r²SCAN gives Ta4Sr2Pb3Ba3O18 (space group P-6) a calculated band-gap energy of 2.72 eV.
DD-r²SCANH gives wurtzite SiC (+3% shear deformation between [1-100] and [11-20]) a calculated band-gap energy of 3.40 eV. In the lab, unstrained SiC (2H, P63mc) shows a band gap of 3.2 eV.
PBE0 gives Na2GeBr2Cl2 (space group Cmmm) (+3% [010] uniaxial strain, lateral dimensions fixed) a calculated band-gap energy of 4.38 eV.
MGGAC gives ordered Si0.5Ge0.5 (space group P-4m2) ([100] axis strained uniaxially by +2%) a calculated band-gap energy of 0.90 eV. When Si0.5Ge0.5 (alloy, amorphous) is measured, the optical gap is 1.43 eV (film, hydrogenated a-Si,Ge:H, about 50 at.% Ge, magnetron sputtered, Tauc plot).
rSCAN predicts that InPt4Ba (space group F-43m) has a calculated band-gap energy of 0.00 eV.
PBEsol predicts that Al8RuFe3 (space group Immm) (remark: doubtful: it relaxed to a cell whose proportions differ from the given one's by over 8%) has a calculated band-gap energy of 0.00 eV.
HSE06 predicts that Ta2V2CN3 (space group Pmm2) has a calculated band-gap energy of 0.00 eV.
HSE06 predicts that Mg6Se4TeS (space group Cm) has a calculated band-gap energy of 2.78 eV.
HSE06 predicts that Al3CuRuFe (space group I4/mmm) has a calculated band-gap energy of 0.00 eV.
r²SCAN predicts that AlGaIn3Sb5 (space group Imm2) has a calculated band-gap energy of 0.34 eV.
HSEsol predicts that Be2SrPAs (space group I4mm) has a calculated band-gap energy of 1.20 eV.
LDA gives ordered PbGe0.25Sn0.75 (space group Amm2) (-1.6% biaxial strain parallel to (010)) a calculated band-gap energy of 0.00 eV.
TASK predicts that ZnGeSe3 (space group R-3) has a calculated band-gap energy of 0.79 eV.
HSE06 predicts that Ti2Pt2GeSi (space group R3m) (-2.25% uniaxial strain along [0001]) has a calculated band-gap energy of 1.55 eV.
ωB97X predicts that GaAl5Sb3As3 (space group P3m1) has a calculated band-gap energy of 4.69 eV.
B3PW91 gives Sn2Ca6NF (space group Fm-3m) a calculated band-gap energy of 0.99 eV.
PBEsol gives Na2InNbO4 (space group I-42m) a calculated band-gap energy of 2.70 eV.
HSE06 gives ordered Mg0.75Zn0.25O (space group P-6m2) a calculated band-gap energy of 4.13 eV.
HSE06 predicts that Zn2Cd2BeTe5 (space group Imm2) has a calculated band-gap energy of 2.09 eV.
HSEsol gives NiBa2TeO6 (space group Fm-3m) (remark: not the ground state) a calculated band-gap energy of 3.54 eV.
GW (G0W0@LDA) gives Be4CsP3 (space group P4/mmm) ([100] axis strained uniaxially by +2%) a calculated band-gap energy of 1.55 eV.
HSE06 predicts that Cu2SiTe3 (space group Imm2) has a calculated band-gap energy of 0.00 eV.
HSE06 predicts that Sc6TeO12 (space group R-3) has a calculated band-gap energy of 5.41 eV.
HSE06+D3(BJ) predicts that beta-C2H2O4 (P = 4 GPa) has a calculated band-gap energy of 4.95 eV.
HSE12s gives In5Sn (space group C2/m) a calculated band-gap energy of 0.00 eV.
HSE06 predicts that Al9Nb2Ti (space group Fmmm) (P = 10 GPa) has a calculated band-gap energy of 0.00 eV.
HSE12s+SOC gives Ni2LiSi (space group Fm-3m) a calculated band-gap energy of 0.00 eV.
DD-RSH-CAM gives Cd2GeSiN4 (space group I-4) a calculated band-gap energy of 2.96 eV.
LDA predicts that BiSbO4 (space group I41/a) has a calculated band-gap energy of 2.23 eV.
r²SCAN+D3(BJ)-ATM gives rhombohedral Al4C3 (space group R-3m) a calculated band-gap energy of 1.70 eV. In the lab, it shows a band gap of 2.0 eV (approximate value).
r²SCAN gives Pt4FeMnTi2 (space group Cmmm) a calculated band-gap energy of 0.00 eV.
vdW-DF2 predicts that PbZnSnS3 (space group P3m1) (remark: doubtful: it relaxed to a cell whose proportions differ from the given one's by over 8%) has a calculated band-gap energy of 0.53 eV.